DFT results

| crystal | case | theory | remark | result |
|---|---|---|---|---|
| CH₃C adsorbate layer on the Si termination of HfSi(210) (axis convention b < c < a) | periodic surface cell of 1.07 square nanometres | optB88-vdW//rev-vdW-DF2 | not checked against measurements | mean formation energy per adsorbate (8.4 per nm², against CH4(g) and H2(g)) 2.07 eV; mean formation energy per adsorbate (9.4 per nm², against CH4(g) and H2(g)) 2.24 eV; mean formation energy per adsorbate (10.3 per nm², against CH4(g) and H2(g)) 2.44 eV; mean formation energy per adsorbate (11.2 per nm², against CH4(g) and H2(g)) 2.60 eV |
| NH adsorbed on Mo(111) | periodic surface cell of 1.2 square nanometres | r²SCAN+rVV10//rev-vdW-DF2 | the surface itself rearranges | mean formation energy per adsorbate (9.2 per nm², against NH3(g) and H2(g)) -0.85 eV; mean formation energy per adsorbate (11.6 per nm², against NH3(g) and H2(g)) -0.76 eV; mean formation energy per adsorbate (12.5 per nm², against NH3(g) and H2(g)) -0.65 eV; mean formation energy per adsorbate (17.5 per nm², against NH3(g) and H2(g)) -0.24 eV; mean formation energy per adsorbate (19.1 per nm², against NH3(g) and H2(g)) -0.11 eV |
| an adlayer of SiH on Si-terminated PtSi(011) (axes b < a < c) | 1.58 nm² cell | rev-vdW-DF2 | not checked against measurements | mean formation energy per adsorbate (12.0 per nm², against SiH4(g) and H2(g)) -0.32 eV |
| layer of N atoms adsorbed on Sc/Si-terminated ScSi(010) (lattice constants c < a < b) | periodic surface cell of 1.16 square nanometres | r²SCAN+rVV10//rev-vdW-DF2 | not checked against measurements; the surface itself rearranges; the thin slab's top layer has slid | mean formation energy per adsorbate (13.8 per nm², against N2(g)) -1.60 eV |